Simulation summary

According to r2SCAN, the (11-20) surface of ordered Cd0.8Zn0.2S0.8Te0.2 in R3m, #160 (6.2 Å film) has a computed direct gap Eg,dir of 2.060 eV. At the LDA level, the (100) surface of RhCo in I41/amd, #141 (5.4 Å film) shows a magnetization M of 1.08 μ_B/atom. At the HSE12 level, the (110) surface of full-Heusler Rh2NiSn (8.6 Å film) shows a DOS within ~0.2 eV of EF of 0.253 states/eV per atom, a spin polarisation near the Fermi level of 10.70 % and a highest spin magnetic moment among all atomic sites of 1.468 μ_B. At the r2SCAN level, the (10-10) surface of LuIrAl in P-62m (12.0 Å film) shows a workfunction of 3.24 eV. According to r2SCAN, Li2NbO3 in C2/m, #12 has an average volume per atom of 9.5 Å³ per atom. According to HSE06, Co substituting for Au (site 2 of 2) in ScAuO3 in Cmmm (1 in 6) has a computed widest gap in the density of states around EF of 2.342 eV, a computed HOMO-LUMO energy gap ΔEHL of 2.342 eV, a total spin magnetic moment of the cell of 2 μ_B and a highest spin magnetic moment among all atomic sites of 1.840 μ_B. At the r2SCAN+D3(BJ)-ATM level, the (100) surface of Rb2CdFCl3 in Immm (11.1 Å film) shows an E_vac − E_CBM of 2.30 eV. At the AM05 level, the point defect N_i^× in Fe6GaGe in P-6m2, #187 (24-atom cell, from the pure elements) (remark: doubtful: it includes the strain energy of another functional's geometry) shows a formation energy E_f of -0.83 eV. According to PBEsol, the (100) surface of CrAs2 (chromium diarsenide) in C2/m, #12 (15.3 Å film) has a mean nearest-neighbour distance of 2.451 Å, a vertical distance between the film's topmost and bottommost nuclei of 13.73 Å and a closest atom–atom distance of 2.391 Å. According to r2SCAN, Pd substituting for Ir in L12 TiIr3 in Pm-3m (1 in 24) has a lattice constant a of 3.852 Å, an average nearest-neighbor distance at the 12-coordinate dopant site of 2.737 Å and a per-atom volume change ΔV/V0 of 0.093 %. At the BEEF-vdW level, Ir7Cd in Immm, #71 shows a DOS within ~0.4 eV of EF of 0.952 states/eV per atom. At the r2SCAN level, a neutral K vacancy in KAuS3 in C2/c (30-atom cell, from the pure elements) shows a formation energy E_f of 3.54 eV. According to r2SCAN, the point defect Cd_In in Pt2InS3 in P-3m1, #164 (16.7% Cd) has a DOS within ~0.4 eV of EF of 0.272 states/eV per atom. According to HSE06, the (11-20) surface of ordered In0.6Al0.4P0.8Sb0.2 in R3m, #160 (6.2 Å film) has an E_vac − E_VBM of 5.53 eV. According to HSE06, the point defect V_Pd^× (next to 3 Si) in Sr3Pd3Si in P-1, #2 (28-atom cell) has a DOS within ~0.4 eV of EF of 0.401 states/eV per atom. According to PBEsol, the (110) surface of Y3CuO6 in P-1, #2 (8.6 Å film) has an E_vac − E_VBM of 5.53 eV. At the r2SCAN level, ordered LiMg0.5Cd0.5As in P-4m2, #115 shows an average volume per atom of 20.1 Å³ per atom. At the r2SCAN level, the point defect Cu_Pd in Cs2PbPdCl6 in Fm-3m, #225 (1 in 4) (remark: doubtful) shows a ΔE_sub of -1.31 eV. At the r2SCAN level, the point defect Te_I (site 2 of 2) in InSnI3 in Cmcm, #63 (1 in 18) (remark: doubtful: it includes the strain energy of another functional's geometry) shows a ΔE_sub of 1.43 eV. According to HSE06, the (110) surface of Pd4AgO8 in C2/m, #12 (10.4 Å film) has a workfunction of 6.93 eV. According to PBEsol, W substituting for Cr in CrGa4 in R-3m (1 in 5) has a ΔE_sub of 0.62 eV. According to r2SCAN, the (110) surface of half-Heusler TiRhSb (8.6 Å film) has an E_vac − E_VBM of 4.35 eV. At the r2SCAN level, the point defect As_Si (3-fold site) in Hf2Ni2Si3 in P21/m, #11 (1 in 12) shows a DOS within ~0.4 eV of EF of 0.396 states/eV per atom. At the PBEsol+D3 level, BiSbSe2Cl2 in Pm, #6 shows a computed E_gap of 0.75 eV.